DFT results

r2SCAN on r2SCAN+rVV10 geometries predicts that a surface Hf atom (bonded to 6 O, and to F of the adsorbate; 1.7 Å below the adsorbate-free surface's top heavy atom; one of 2 alike) beside reacted ClF3 (split into ClF2 (on Hf) and F (on Hf)) on hydroxylated monoclinic HfO2(-111), with 2.3 terminal OH and 2.3 bridging OH per nm² (coverage 0.76 per nm²) (remark: other products may be lower) has a Hf Bader charge (ground state) of 2.70 e, a final-state Bader charge of Hf, including the core-hole charge of 2.86 e and a spread of the Hf 4f7/2 initial-state shifts across like atoms (highest minus lowest) of 0.23 eV.